## NiSbTe (space group P3m1)
optB88-vdW results
bulk modulus B0: 48 GPa

## PdNiIn2 (space group P4/mmm)
MGGAC results
electronic DOS in a window of about ±0.2 eV centered on the Fermi energy: 0.350 states/eV per atom
average band velocity magnitude at EF: 8.771 10⁵ m/s

## ordered Ta1.75Nb0.25Mo (space group I4/mmm)
r²SCAN results
ΔHf: -0.13 eV atom⁻¹

## W5Ag (space group Cmmm), +1% biaxial strain parallel to (001)
r²SCAN results
unit-cell parameter a: 4.598 Å
unit cell dimension b: 9.423 Å
c lattice constant: 4.529 Å
calculated density: 17.38 g/cm³
average nearest-neighbor distance: 2.724 Å
min. W–1NN distance: 2.691 Å

## TiTaAl2 (space group Cmmm)
HSE results
remark: without LO-TO splitting
highest Γ-point phonon frequency: 334 1/cm

## CrCoPt2 (space group P4/mmm)
MS-PBEl results
ΔHf: -0.26 eV atom⁻¹

## LiAgAl2Te3Se (space group Cm)
PET-OMat-S (machine-learned potential) results
V/N: 29.0 Å3/atom

## ordered Cd0.75Zn0.25Se (space group P3m1)
GW (G0W0 from HSE06) results
calculated minimum direct band gap: 1.878 eV

## ordered Sn0.2Ge0.1Si0.7 (space group Imm2)
PET-OMat-S (machine-learned potential) results
V/N: 23.4 Å3/atom

## YSbV2O8 (space group P2)
r²SCAN results
ΔHf: -2.55 eV atom⁻¹

## ordered PbS0.25Se0.25Te0.5 (space group Pm)
r²SCAN+rVV10 results
first-shell ⟨d⟩ at the Pb site: 3.002 Å

## ordered Mg0.75Cd0.25Se (space group R-3m)
r²SCAN results
static relative permittivity: 20.9

## B19 TiPd (space group Pmma), +1.12% shear strain between [001] and [100]
HSE results
frequency of the lowest Γ-point optical mode (negative values denote imaginary frequencies): 81.83 1/cm

## CsAcO2 (space group P63/mmc)
LDA results
static relative permittivity: 17.7

## ordered Ba2ZnSb0.5As0.5Bi (space group Cm)
r²SCAN results
frequency of the lowest Γ-point optical mode (negative values denote imaginary frequencies): 37.39 1/cm

## Ti3Nb3C4Si2 (space group P3m1)
r²SCAN results
ΔHf: -0.82 eV atom⁻¹

## Co3Ni (space group Pm-3m), P = 1.5 GPa
revTPSS results
V/N: 10.4 Å3/atom

## PdAl2 (space group Fm-3m)
GGA-PBEsol results
C44: 40.51 GPa
isotropic Poisson ratio (VRH): 0.361
longitudinal wave velocity of the polycrystalline aggregate: 5.686 km s⁻¹
transverse sound velocity vt of the polycrystalline aggregate: 2.652 km s⁻¹
θD from the mean sound velocity: 345.7 K

## ZnGeO3 (space group Amm2)
LDA results
frequency of the lowest Γ-point optical mode (negative values denote imaginary frequencies): 35.73 1/cm

## Li2PbGeS3Se (space group Cm)
GGA-PBEsol results
ΔHf: -0.82 eV atom⁻¹

## Zn2AlBiO6 (space group R3)
r²SCAN results
frequency of the lowest Γ-point optical mode (negative values denote imaginary frequencies): 107.3 1/cm

## Ga7P2As2Sb3 (space group R3m)
r²SCAN results
frequency of the lowest Γ-point optical mode (negative values denote imaginary frequencies): 32.02 1/cm

## Mg2Y (space group Fd-3m)
PBEsol+SOC results
remark: doubtful
electronic DOS in a window of about ±0.2 eV centered on the Fermi energy: 1.111 states/eV per atom

## ordered Sn0.375Si0.125Ge0.5 (space group Amm2), +1% (100) biaxial strain, out-of-plane dimension fixed
GGA-PBEsol results
electronic DOS in a window of about ±0.2 eV centered on the Fermi energy: 0.091 states/eV per atom
strain energy: 2.171 meV per atom
mean in-plane normal stress in the tension-positive convention: 1.275 GPa

## VNi2Si3 (space group P-4m2)
SevenNet-l3i5 (machine-learned potential) results
V/N: 13.3 Å3/atom

## FeAsTe (space group P21/c)
r²SCAN+rVV10 results
calculated E_gap: 0.94 eV

## FrAgF5 (space group C2/m), -1% biaxial strain parallel to (010)
HISS results
calculated E_gap: 0.00 eV

## CsRbSbF5 (space group Amm2), -1.6% biaxial strain in the (100) plane
r²SCAN results
static relative permittivity: 7.1

## Sc2InN3 (space group Cmcm)
mTASK results
calculated minimum direct band gap: 1.973 eV

## In3Ga2N4As (space group R3m)
optB88-vdW results
electronic DOS in a window of about ±0.2 eV centered on the Fermi energy: 0.050 states/eV per atom

## TiW2MoSi8 (space group Pmmm)
r²SCAN+D3(BJ) results
ΔHf: -0.43 eV atom⁻¹

## K2NaSbO4 (space group I-4)
LDA results
calculated minimum direct band gap: 2.798 eV